* amorphous Si2N2O with 1.7 NH2, 3.4 OH and 3.4 NH per nm², MoCl5 adsorbed on a full inhibitor layer of (dimethylamino)trimethylsilane (bound by SiMe3(NMe2) + H* → SiC3H9* + C2H7N; 2.5 per nm²), less one molecule per cell,, 1.18 nm² cell: r²SCAN+rVV10 (remark: one patch of a glass that a learned potential made; the slab has a lower form) closest Cl···H contact, Cl of the molecule to H of the surface 2.79 Å, precursor Mo height above the top non-hydrogen atom of the undisturbed layer 0.6 Å, sum of the Bader net atomic charges over the adsorbed molecule -0.25 e
* β-Si3N4(0001) with 6.0 OH/nm² and 6.0 NH/nm², HfCl4 adsorbed on a full inhibitor layer of (dimethylamino)trimethylsilane (bound by SiMe3(NMe2) + H* → SiC3H9* + C2H7N; 2.0 per nm²), less one molecule per cell,, 1.50 nm² periodic slab model: r²SCAN+rVV10 (remark: the slab has a lower form) closest Cl···H contact, Cl of the molecule to H of the surface 2.30 Å, closest Hf···O contact, Hf of the molecule to O of the surface 1.96 Å, precursor Hf height above the top non-hydrogen atom of the undisturbed layer -0.3 Å, sum of the Bader net atomic charges over the adsorbed molecule -0.17 e
* amorphous Al2O3 with 7.2 OH/nm², MoCl5 adsorbed on a full inhibitor layer of pyrrole (bound by pyrrole + OH* → C4H4N* + H2O; 2.7 per nm²), less one molecule per cell,, 1.11 nm² periodic slab model: r²SCAN+rVV10 (remark: one patch of a glass that a learned potential made; the slab has a lower form) closest Cl···H contact, Cl of the molecule to H of the surface 2.54 Å, closest Mo···O contact, Mo of the molecule to O of the surface 2.31 Å, closest Cl···Al contact, Cl of the molecule to Al of the surface 2.33 Å, precursor Mo height above the top non-hydrogen atom of the undisturbed layer -0.2 Å, sum of the Bader net atomic charges over the adsorbed molecule -0.75 e
* hydroxylated ZrO2(-111) in the monoclinic phase, with 4.5 bridging OH/nm², MoO2Cl2 adsorbed on a full inhibitor layer of (dimethylamino)trimethylsilane (bound by SiMe3(NMe2) + H* → SiC3H9* + C2H7N; 3.0 per nm²), less one molecule per cell,, 1.33 nm² periodic slab model: r²SCAN+rVV10 closest Cl···H contact, Cl of the molecule to H of the surface 2.29 Å, closest O···Zr contact, O of the molecule to Zr of the surface 2.23 Å, closest Mo···O contact, Mo of the molecule to O of the surface 2.04 Å, precursor Mo height above the top non-hydrogen atom of the undisturbed layer -1.2 Å, sum of the Bader net atomic charges over the adsorbed molecule -0.20 e